First-principles data

At the DD-PBE0 on HSE06 geometries level, a vacant O site adjacent to Mg at the Zr position in m-ZrO$_2$ (charge -1, spin 1/2, on the O site with 3 Zr at a mean 2.09 Å, about C1 symmetry, nucleus: Zr with 6 O at 2.04 to 2.26 Å, with the most spin) (remark: hardly checked against measurements for such a metal; the orbital term is left out, and may be large; the isotropic part lacks core polarization) shows a ⁹¹Zr dipolar hyperfine term T (A∥ = a$_{iso}$ + 2T) of -15.9 MHz.